{"compound": "a-HfO2 with a surface OH coverage of 6.7 per nm²", "system": "(cyclopentadienyl)tris(dimethylamido)zirconium adsorbed on a full inhibitor layer of butanethiol (bound by BuSH + OH* → C4H9S* + H2O; 3.3 per nm²), less one molecule per cell,, 1.19 nm² periodic slab, gas held at 10 Pa", "method": "transition-state theory on rev-vdW-DF2//r2SCAN+rVV10", "remark": "not checked against measurements; one patch of a glass that a learned potential made; with estimated vibrations", "log₁₀ of the equilibrium fractional surface coverage of the undissociated molecule at 250 °C, reactions excluded": -7.2}